The initial uptake of tetrakis(dimethylamido)titanium after the inhibitor aniline (100 Pa; a full layer wherever it stays) on clean (0001) surface of ruthenium in comparison with amorphous SiO$_{2}$ bearing 4.1 OH per square nanometer (partial pressure of the precursor: 10 Pa) was studied in transition-state theory on rev-vdW-DF2//r²SCAN+rVV10 (no better than guessing on published processes) (remark: this method missed its lab check on sticking probabilities; first steps on ideal surfaces, not a film's selectivity; one patch of a glass that a learned potential made; the slab has a lower form; this approach missed its lab check on selectivity; uptake on Ru(0001) may be too high; uptake on SiO2 may be too high), where its log10(R_Ru(0001)/R_SiO$_{2}$) for uptake at 150 °C equals -7.1, its log10(R_Ru(0001)/R_SiO$_{2}$) for uptake at 250 °C equals -7.4 and its log10(R_Ru(0001)/R_SiO$_{2}$) for uptake at 350 °C equals -6.4.